We ran DFT-HSE06 on LaGaOSe2 [Pca21] and found that its calculated band gap is 2.50 eV.

We ran DFT-HSE06 on tetragonal LiGa3As2Se2 [P-4m2] and found that its calculated band gap is 1.72 eV.

We ran r²SCAN+rVV10, against HSE06's band edges on substitutional tungsten on the phosphorus site (WP) in triclinic AgP15 [P-1] and found that its EC − ED is 1.18 eV, its acceptor charge transition level referenced to the VBM is 0.84 eV, its trap depth of the deepest defect level, relative to the nearest band edge is 0.80 eV, its defect emission peak energy is 0.67 eV and its classical capture barrier height in the configuration coordinate diagram is 0.66 eV.

We ran DFT-r2SCAN on tetragonal Ni4Cu3 [I4/mmm] and found that its mean energy for a set of vacant lattice sites is 1.42 eV.

We ran DFT-r2SCAN on a (111)-oriented tetragonal Sm2BeGa2O7 surface [P-421m] (remark: may be polar) and found that its specific surface energy is 1.39 J/m^2.

We ran DFT-r2SCAN on Y6Bi17CrO36 [P1] (remark: the magnetic order is undecided) and found that its magnetization M is 0.05 μB per atom.

We ran DFT-HSE06 on tetragonal KNa2BN2 [I4/mmm] and found that its calculated band gap is 3.12 eV.

When interstitial Ag in wurtzite ZnS [P63mc] is calculated with the study of a defect (r²SCAN, against HSE06's band edges, with one trapped carrier's self-interaction removed), the formation energy of the defect with the Fermi level at mid-gap, under growth conditions that favour it is 2.14 eV and the ΔEf of the interstitial (EF at mid-gap, μ of the pure element) is 2.14 eV.

We ran DFT-r2SCAN on BaAl4Se7 [Pmn21] and found that its magnetization M is 0.00 μB per atom.

When monoclinic CsRe6Se8I3 [P21/c] is calculated with r²SCAN+rVV10, the formation energy from the elements is -0.61 eV atom⁻¹.

We ran DFT-HSE06 on orthorhombic PbZrO3 (lead zirconium oxide) [Amm2] and found that its formation energy from the elements is -2.53 eV atom⁻¹.

When orthorhombic Rb2NiAs2 [Cmcm] is calculated with r²SCANh, the magnetization M is 0.00 μB per atom.

When hexagonal Ti3PbC2 [P63/mmc] is calculated with DFT-r2SCAN, the magnetization M is 0.00 μB per atom.

When NbNiGe [Pnma] is calculated with DFT-r2SCAN, the magnetization M is 0.00 μB per atom.

When the (010) surface of Y2Ni2Bi [Cmmm] is calculated with PET-MAD, on structures that it relaxed and DFT didn't (remark: on (010), with the saddle 0.47 eV below the gas), the H2O dissociation barrier starting from the gas-phase molecule, with energies and relaxed structures from a machine-learned interatomic potential is 0.00 eV.

We ran r²SCAN+rVV10 on monoclinic Pb7ZrSn8Te16 [C2/m] and found that its V/N is 32.5 Å3/atom.